Simulation summary

SevenNet-l3i5 (machine-learned potential) run on ordered Mg0.75Hg0.25O (P4/mmm, tetragonal) (remark: without LO-TO splitting) finished: highest Γ-point phonon frequency = 545 cm⁻¹
PBEsol run on CaNi2GaSi (I4mm, tetragonal) (remark: without LO-TO splitting) finished: highest Γ-point phonon frequency = 376 cm⁻¹
PET-OMAD-S (machine-learned potential) run on AsCu3 (Pm-3m, cubic), P = 3 GPa (remark: without LO-TO splitting) finished: highest Γ-point phonon frequency = 202 cm⁻¹
PBEsol run on Heusler TiCo2Al (Fm-3m), +1% uniaxial strain along [110] (remark: without LO-TO splitting) finished: highest Γ-point phonon frequency = 354 cm⁻¹